GGA-PBEsol run on B4GaMn2W in Pmmm finished: volume = 9.1 Å^3/atom
GGA-PBEsol run on C4Mo4U in I4/m (remark: without LO-TO splitting) finished: ω_max(Γ) = 712 cm⁻¹
PBEsol+SOC run on Fe3V in I4/mmm (remark: doubtful) finished: near-Fermi-level density of states (DOS, window half-width ≈ 0.2 eV) = 0.746 states/eV per atom, maximum local spin moment = 2.282 μ_B, magnitude of the largest atomic orbital magnetic moment = 0.060 μ_B
rVV10 run on Sb2Te3Y2 in R-3m finished: enthalpy of formation = -0.24 eV per atom